Simulation summary

Calculations on Sb4Te2S in R-3m with r2SCAN meta-GGA yield a formation energy of -0.12 eV/atom.
Calculations on LaSb3S6 in P2_1/m with r2SCAN meta-GGA yield an electronic permittivity by r2SCAN of 8.20.
With r2SCAN meta-GGA, we obtain for a neutral strontium vacancy (V_Sr) in SrZn2P2 in P-3m1 (μ_Sr at the Sr-rich limit) a formation energy of 4.07 eV.
With r2SCAN meta-GGA, we obtain for the (110) surface of CaGeN in P4/nmm a surface energy of 0.54 J/m2.
Calculations on V4IrC2 in Cmcm with r2SCAN meta-GGA yield a net magnetic moment of 0.00 μB/atom.
With HSE06 hybrid DFT, we obtain for Li2TeCl6 in P321 a calculated least direct gap of 3.78 eV.
With r2SCAN meta-GGA, we obtain for a CoAs(20-21) slab in P6_3/mmc a surface energy of 1.15 J/m2.
Calculations on EuO in Fm-3m with r2SCAN+rVV10 yield a shear modulus of 68 GPa and a Young's modulus of 168 GPa.
Calculations on the (010) surface of Si2Te in Cmcm with r2SCAN+rVV10 yield a work function of 4.13 eV.
With r2SCAN meta-GGA, we obtain for Mg2CdZnO4 in I-42m a depth of the self-trapped hole's level of 0.64 eV and a hole self-trapping energy of 0.193 eV.
Calculations on a Zr3Cd3N(111) slab in Fd-3m with r2SCAN+rVV10 yield a surface energy of 1.58 J/m2.
With r2SCAN+U, we obtain for Sr2NiWO6 in P2_1/c a free energy of adsorbed OH of 0.45 eV, an overpotential of oxygen evolution of 1.26 V, a free energy of the step from OH to O of 2.49 eV and a distance from 1.6 eV of the free energy of the step from OH to O of 0.89 eV.